DFT results

formula; system; functional; remark; lower bound on the base-10 logarithm of the uptake rate on Ru(0001) relative to SiO₂ at 250 °C; lower bound on the base-10 logarithm of the uptake rate on Ru(0001) relative to SiO₂ at 350 °C; upper bound for the uptake rate on Ru(0001) relative to that on SiO₂, as log10, at 250 °C; upper bound for the uptake rate on Ru(0001) relative to that on SiO₂, as log10, at 350 °C
clean ruthenium (0001) versus OH-terminated amorphous SiO₂ (4.1 OH/nm²); "initial uptake of tricarbonyl(trimethylenemethane)ruthenium after the inhibitor aniline (100 Pa; a full layer wherever it stays), precursor pressure of 10 Pa"; transition-state theory on optB88-vdW//r2SCAN+rVV10 (no better than guessing on published processes); "r2SCAN+rVV10 missed its lab check on sticking probabilities; first steps on ideal surfaces, not a film's selectivity; one patch of a glass that a learned potential made; the limits are for a further step that takes 1 s or no time; the reference surface relaxed to a lower form; the slab has a lower form; this approach missed its lab check on selectivity; uptake on Ru(0001) may be too high"; 4.7; 4.8; 6.9; 8.7